{"formula": "amorphous HfO2 with 6.7 OH per nm²", "case": "surface Hf atom (bonded to 6 O, and to N of the adsorbate; 3.1 Å below the adsorbate-free surface's top heavy atom) beside the adsorbed product of the step O-H* + O-Hf(C5H5)(NMe2)2* → (O)2Hf(C5H5)(NMe2)* + HNMe2 (earlier: HfCp(NMe2)3 binds at O-H and loses NMe2 as HNMe2), coverage 0.84 per nm²", "xc": "r2SCAN on r2SCAN+rVV10 geometries", "remark": "one small patch, and a learned potential made the glass; the product may have lower forms", "ground-state partial charge on Hf from Bader analysis [e]": 2.65, "Q_Bader of Hf (final state, incl. core-hole charge) [e]": 2.77}
{"formula": "otherwise H-covered diamond(001)-2×1", "case": "reaction H(g) + SiH2Cl* → SiH2* + HCl(g) (abstraction by a radical) at a surface C atom, a neighbouring C bears H, 1.01 nm² cell", "xc": "transition-state theory on HSE06-D3(BJ)//r2SCAN+rVV10", "remark": "r2SCAN+rVV10 missed its lab check on barriers", "log10(rate/s⁻¹) per free site from the gas at 1 Torr, 700 °C": 2.2, "log10(rate/s⁻¹) per free site from the gas at 1 Torr, 900 °C": 2.8, "log10(rate/s⁻¹) per free site from the gas at 1 Torr, 1100 °C": 3.2}
{"formula": "bare θ-TaN(0001), Ta termination", "case": "ordered monolayer of the phosphonic acid C10H6F17O3P (R-PO(OH)2 → RPO3H* + ½ H2, R = 1H,1H,2H,2H-perfluorodecyl), 3.36 molecules per nm², 1 per cell", "xc": "rev-vdW-DF2", "remark": "not checked against measurements", "Φ_bare [eV]": 5.30}
{"formula": "periclase (magnesium oxide)", "case": "gallium at the magnesium position paired with a vacancy on the magnesium sublattice, charge +2, spin 3/2, about C2v symmetry, nucleus: Mg with 6 O at 2.03 to 2.20 Å, 4.78 Å from the atom with the most spin, mean of 2 alike", "xc": "DD-PBE0 on HSE06 geometries", "²⁵Mg nuclear quadrupole coupling constant [MHz]": 3.91, "Voronoi spin population of the atom [electrons]": 0.005}
{"formula": "symmetric [12̄10]-tilt grain boundary on (101̄3) in hcp Ru", "case": "pulled along its normal at 0 K with the lateral lattice held, 44-site bicrystal 2.7 Å across at its narrowest with boundaries 13 Å apart, 450 eV cutoff, strain counted from the clean bicrystal's length, tension positive", "xc": "r²SCAN", "remark": "not fully relaxed", "tensile stress at 12% strain [GPa]": 22.5}
{"formula": "isolated Ag adatom at the A step of stepped Re(0001) (square microfacet)", "xc": "r2SCAN+rVV10", "first-neighbor distance to Re at the foot of the step [Å]": 2.79, "Bader net atomic charge at the bottom of the step [e]": -0.10, "absolute value of the Hirshfeld magnetic moment at the step's foot [Bohr magnetons]": 0.00}
{"formula": "reaction Ir(EtCp)(chd)* + H* → Ir(chd)* + EtCpH* on Ir(100)", "case": "EtCpH: 1-ethylcyclopentadiene, chd: 1,3-cyclohexadiene", "xc": "rev-vdW-DF2", "remark": "this method puts whole depositions too far uphill; an adsorbed state has a lower form, perhaps behind a barrier", "ΔrE for separately adsorbed species [eV]": -3.43}
{"formula": "beta-silicon nitride", "case": "hafnium at the silicon position paired with magnesium at the silicon position, net spin 1 μB at charge +1 and 0 μB at charge 0, in a metastable form at charge 0", "xc": "HSE", "remark": "such values missed their lab check", "ħω_eff, charge state q = +1, along the +1/0 configuration coordinate [meV]": 52, "E(q = 0, Req of q = +1) − E(q = 0, Req of q = 0) [eV]": 0.86, "Huang–Rhys factor on the q = 0 potential energy surface, starting from the q = +1 structure": 12, "ħω_eff, charge state q = 0, along the +1/0 configuration coordinate [meV]": 64, "full width at half maximum of the emission band at 0 K for electron capture at charge +1 [eV]": 0.63}